Computed values

- orthorhombic LuH2O2Cl in Pnma, N_{O} defect (site 1 of 2), substitution level 1/16: r2SCAN+D3(BJ)-ATM M_tot per cell 1 μ_B
- rhombohedral Ca2LaTaO6 in R-3, Mo_{Ta} defect, substitution level 1/7: optB88-vdW M_tot per cell 1 μ_B, highest spin moment of any atom 0.655 μ_B